| Crystal | Space group | System | Theory | Remark | Result |
|---|---|---|---|---|---|
| reaction Rh(CH2CHCHCH2)(Cp)* + O* → Rh(CH2CHCCH2)(Cp)* + OH* on Rh(211) precovered with 7.9 O per nm² | - | lateral cell area: 1.78 nm² | harmonic transition-state theory on optB88-vdW//rev-vdW-DF2 | the same calculation in rev-vdW-DF2 missed its lab check on clean surfaces' barriers; the layer rearranges into a higher form than its reference, and a lower one may exist; the barrier may be too high, as the path starts above the reactants' lowest state; may be too fast, as any rise to the separated fragments isn't counted | lg(kf/s⁻¹) at 200 °C, site-normalised, unit coverages -3.6; lg(kf/s⁻¹) at 300 °C, site-normalised, unit coverages -0.7; lg(kf/s⁻¹) at 400 °C, site-normalised, unit coverages 1.4 |
| NiSi₂ | #225 | fluorite structure, (111)[11-2] shear, other stress components relaxed | DFT (r2SCAN) | - | strain perpendicular to the slip plane at a shear strain of 21% 1.2 %; strain perpendicular to the slip plane at a shear strain of 23.8% 1.4 %; strain perpendicular to the slip plane at a shear strain of 24.5% 1.4 %; strain perpendicular to the slip plane at a shear strain of 25.4% 1.4 %; strain perpendicular to the slip plane at a shear strain of 26.2% 1.5 %; strain perpendicular to the slip plane at a shear strain of 28% 2.1 % |
| α-Ga2O3 (R-3c) with Cl on 1.04% of the O sites (6.5×10²⁰ cm⁻³) | - | periodic array of neutral dopants, at the undoped r2SCAN lattice | DFT (r2SCAN) | the same calculation in HSE06 missed its lab check | spin-orbit correction to the optical effective mass m*_opt in a rigid-band model of the pristine host at equal electron density 0.0 % |
| cleavage of the Sc–O bond by H₃PO₄ in water for the ScF₂(H₂O)-OSc(OH)₂(H₂O) cluster model of Sc₂O₃ | - | 3 additional explicit H₂O, etchant at 1 mol L⁻¹, path starting with binding of the new group at the metal center | ωB97M-V/SMD//B3LYP-D4 | this method missed its lab check; the metal has fewer neighbors than in many solids, so may react far more easily than its film; the metal may hold too few waters; ωB97M-V's barriers on metals are below measured ones; forms with a further bridge, which can be much lower, were left out | activation free energy at 25 °C (largest rise from the reactants or any earlier minimum) 46.3 kJ mol⁻¹; log10 of the Eyring rate constant per bond (s⁻¹) at 25 °C and 1 M etchant 4.7 |
| aqueous cleavage of the Si-Si bond of SiH(OH)-SiH2 in the ring SiH(OH)(SiH2)5 (a cluster model of amorphous silicon) by water | - | +3 explicit H2O, pure H2O, direct, no adduct | PBE0-D3(BJ)/SMD//B3LYP-D4 | this method missed its lab check | activation free energy at 25 °C (largest rise from the reactants or any earlier minimum) 90.3 kJ mol⁻¹; log10 of the per-bond transition state theory rate in s⁻¹ at 25 °C in pure H2O -3.0 |
| hexagonal 2H-MoS₂ (P63/mmc) with S sites 1% occupied by Cl (3.7×10²⁰ dopants/cm³) | - | bulk van der Waals crystal, ordered neutral dopants, lattice fixed at undoped-host r2SCAN+rVV10 values, m (Cs) site, without spin-orbit coupling | LAK on r2SCAN+rVV10 geometries | not checked against measurements; another form is close in energy, and other methods may prefer it; one dopant per cell can't show mixed charge states | number of mobile carriers per dopant in the bands of the host 0.00 |
| MoN | #62 | point defect In(Mo) | optB86b-vdW on r2SCAN geometries | not checked against measurements; the perfect host can distort, which makes this less sure | solution energy of In relative to bulk In and bulk Mo 3.43 eV |
| amorphous indium gallium zinc oxide with an atomic ratio of In:Ga:Zn = 1:1:4 | - | Zn atom (bonded to 5 O; 3.85 Å from the defect) at an O vacancy holding one H (charge +1; as H on metal; the missing O was bonded to 1 Ga and 2 Zn; nearest metals Ga at 1.8 Å, Zn at 2.1 Å, Zn at 2.8 Å, Zn at 3.2 Å and Zn at 3.3 Å) | DFT (r2SCAN) | such values missed their lab check; a learned potential made the glass | nuclear quadrupole coupling constant C_Q of ⁶⁷Zn 16.5 MHz; electric field gradient asymmetry parameter 0.77 |